Calculations on Zr3Ir2PdZn3 (P-62m, hexagonal) with r²SCAN yield a resistivity–mean free path product along the worst axis of 19.2 ×10⁻¹⁶ Ω m².
Calculations on Ti2RhAu6 (C2/m) with r²SCAN yield a resistivity–mean free path product along the worst axis of 41.6 ×10⁻¹⁶ Ω m² and a charge-current spin polarization Pj of -12 %.
Calculations on Ag8Ge (I4/mmm, tetragonal) with r²SCAN yield a resistivity–mean free path product along the worst axis of 15.2 ×10⁻¹⁶ Ω m².
Calculations on Sc4Pd2AgGa (R-3m) with r²SCAN yield a resistivity–mean free path product along the worst axis of 13.3 ×10⁻¹⁶ Ω m².
With r²SCAN, we obtain for ScZr2 (C2/c) a resistivity–mean free path product along the worst axis of 21.3 ×10⁻¹⁶ Ω m².
With r²SCAN, we obtain for ZrNiAl2 (Cmcm) a resistivity–mean free path product along the worst axis of 22.4 ×10⁻¹⁶ Ω m².
With r²SCAN, we obtain for CrPt8Ga2 (C2/m, monoclinic) a resistivity–mean free path product along the worst axis of 28.3 ×10⁻¹⁶ Ω m².
With r²SCAN, we obtain for TiRuRh6 (P4/mmm, tetragonal) a resistivity–mean free path product along the worst axis of 7.96 ×10⁻¹⁶ Ω m² and a charge-current spin polarization Pj of 15 %.
With r²SCAN, we obtain for Mg6Pt (Cmcm) a resistivity–mean free path product along the worst axis of 18.9 ×10⁻¹⁶ Ω m².
Calculations on TaRhIr (P6_3/mmc, hexagonal) with r²SCAN yield a resistivity–mean free path product along the worst axis of 20.6 ×10⁻¹⁶ Ω m².
With r²SCAN, we obtain for MgIn4SnS8 (R3m) a resistivity–mean free path product along the worst axis of 92.2 ×10⁻¹⁶ Ω m².
Calculations on ScHfPd3 (C2/m, monoclinic) with r²SCAN yield a resistivity–mean free path product along the worst axis of 24.3 ×10⁻¹⁶ Ω m².